Calculated properties

Ca2TiSnO6 in P4/mmm, No. 123 by MACE-MPA-0+D3(BJ) (machine-learned potential) -> elastic modulus C44 84.83 GPa, ω_max(Γ) of the simulation cell 832.8 cm⁻¹